DFT results

## clean Ru(0001), reaction Ta(NtBu)(NMe2)3 → C10H26N4Ta* + H* (by C-H scission; Ta(NtBu)(NMe2)3 = (tert-butylimido)tris(dimethylamido)tantalum) at a full inhibitor layer of aniline (bound by aniline → C6H6N* + ½ H2; 1.9 per nm²), at a gas pressure of 10 Pa, in a 1.57 nm² simulation cell
transition-state theory on rev-vdW-DF2//r²SCAN+rVV10 results
remark: not checked against measurements; with estimated vibrations
E_a(from adsorbed state, 250 °C) in the Arrhenius rate law: 0.51 eV
log10 of the first-order rate constant for reaction of the adsorbed species, in s⁻¹, at 250 °C: 3.9
log10(k_rev/s⁻¹) at 250 °C: 6.9
log10 γ (γ = reaction probability per collision) at 250 °C: -7.9

## a-SiO₂ with a surface OH coverage of 4.1 per nm², reaction [CHO2]* + MoCl5 → Cl* + [CHO2]MoCl4 at a full inhibitor layer of HCOOH (bound by HCOOH + OH* → CHO2* + H2O; 4.1 per nm²), at a gas pressure of 10 Pa, in a 1.45 nm² simulation cell
transition-state theory on rev-vdW-DF2//r²SCAN+rVV10 results
remark: not checked against measurements; an unconfirmed saddle; one patch of a glass that a learned potential made; the slab has a lower form; with estimated vibrations
E_a(from adsorbed state, 400 °C) in the Arrhenius rate law: 1.20 eV
log10 of the first-order rate constant for reaction of the adsorbed species, in s⁻¹, at 400 °C: 4.2
log10(k_rev/s⁻¹) at 400 °C: 7.9
log10 γ (γ = reaction probability per collision) at 400 °C: -7.7

## amorphous Si3N4 with 4.3 NH2 and 4.3 NH per nm², reaction N-H* + GeCl4 → N-GeCl3* + HCl, 1.16 nm² cell, gas at 10 Pa
transition-state theory on r²SCAN+rVV10 results
remark: this method missed its lab check on sticking probabilities; includes a surface proton's move; its edge-sharing tetrahedra may be unusually reactive; one patch of a glass that a learned potential made; the slab has a lower form
E_a(from adsorbed state, 250 °C) in the Arrhenius rate law: 0.69 eV
log10(A / s⁻¹) for the reaction from the adsorbed state at 250 °C: 12.1
log10 of the first-order rate constant for reaction of the adsorbed species, in s⁻¹, at 250 °C: 5.4

## clean W(110), reaction C6H6N* + NH3 → aniline + NH2* at a full inhibitor layer of aniline (bound by aniline → C6H6N* + ½ H2; 2.0 per nm²), at a gas pressure of 10 Pa, in a 1.48 nm² simulation cell
transition-state theory on optB88-vdW//r²SCAN+rVV10 results
remark: r2SCAN+rVV10 missed its lab check on layers' densities and losses; a higher saddle may lie on the way; the reference surface relaxed to a lower form
E_a(from adsorbed state, 250 °C) in the Arrhenius rate law: 0.54 eV
log10 of the first-order rate constant for reaction of the adsorbed species, in s⁻¹, at 250 °C: 6.8
log10(k_rev/s⁻¹) at 250 °C: 12.7
log10 γ (γ = reaction probability per collision) at 250 °C: -10.9

## TiN (100), bare, reaction MoCp2H2 → MoH2(C5H5)* + C5H5* (MoCp2H2 = bis(cyclopentadienyl)dihydridomolybdenum) at a full inhibitor layer of bis(dimethylamino)dimethylsilane (bound by SiMe2(NMe2)2 → SiC4H12N* + C2H6N*; 1.1 per nm²), at a gas pressure of 10 Pa, in a 1.78 nm² simulation cell
transition-state theory on r²SCAN+rVV10 results
remark: not checked against measurements; its electronic state is in doubt; with estimated vibrations
E_a(from adsorbed state, 250 °C) in the Arrhenius rate law: 1.99 eV
log10(A / s⁻¹) for the reaction from the adsorbed state at 250 °C: 12.3
log10 of the first-order rate constant for reaction of the adsorbed species, in s⁻¹, at 250 °C: -6.8

## a-HfO₂ with a surface OH coverage of 6.7 per nm², reaction O-H* + MoCl5 → O-MoCl4* + HCl at a full inhibitor layer of bis(dimethylamino)dimethylsilane (bound by SiMe2(NMe2)2 + H* → SiC4H12N* + C2H7N; 1.7 per nm²), at a gas pressure of 10 Pa, in a 1.19 nm² simulation cell
transition-state theory on optB88-vdW//r²SCAN+rVV10 results
remark: not checked against measurements; from a constrained structure, not a true saddle; one patch of a glass that a learned potential made; with estimated vibrations
E_a(from adsorbed state, 400 °C) in the Arrhenius rate law: 0.30 eV
log10 of the first-order rate constant for reaction of the adsorbed species, in s⁻¹, at 400 °C: 8.5
log10 γ (γ = reaction probability per collision) at 400 °C: -2.4

## amorphous Al2O3 with 7.2 OH per nm², reaction OH* + FC6H4NH2 → C6H5FN* + H2O, 1.11 nm² cell, gas at 10 Pa
transition-state theory on HSE06-D3(BJ)//r²SCAN+rVV10 results
remark: r2SCAN+rVV10 missed its lab check on sticking probabilities; one patch of a glass that a learned potential made; the slab has a lower form
E_a(from adsorbed state, 250 °C) in the Arrhenius rate law: 1.43 eV
log10 of the first-order rate constant for reaction of the adsorbed species, in s⁻¹, at 250 °C: -1.4
log10(k_rev/s⁻¹) at 250 °C: 7.7
log10 γ (γ = reaction probability per collision) at 250 °C: -6.8